First-principles data

Within hybrid DFT (HSE06), monoclinic Mg₂TaN₃ (C2/m) is found to have a calculated energy gap of 2.12 eV.
A (100) thin film of Ba₂MgAsSb (roughly 10 angstroms thick, using the ordered phase's crystallographic axes, outermost barium atoms replaced by strontium) was studied in DFT (PBEsol), where its ionization energy equals 3.69 eV.
The (110) surface of SnAu (Pm-3m) (14.8 Å film) was studied in MS0, where its work function equals 4.40 eV.
Within r²SCAN+SOC, a neutral Ba vacancy in Ba2SrPd9 (C2/m) (36-atom cell, from the pure elements) (remark: doubtful: it includes the strain energy of another functional's geometry) is found to have a defect formation energy of 2.86 eV.
Cobalt incorporated on the copper sublattice in hexagonal AuCu₃ (P6₃/mmc) (1-in-18 replacement) was studied in DFT (r2SCAN), where its energy of substitution equals 0.59 eV.
Within DFT-LDA, hexagonal TaW₂MoSe₈ (P6̄m2) is found to have a density of states within about 0.4 eV of the Fermi energy of 0.218 states/eV per atom.
Within SevenNet-0 (machine-learned potential), trigonal Ba₂MgF₆ (P3̄m1) is found to have a formation energy from the elements of -3.72 eV per atom.
the (001) monoclinic InHBr surface (C2/m) (17.9-Å-thick slab) was studied in HSE03, where its calculated energy gap equals 2.61 eV.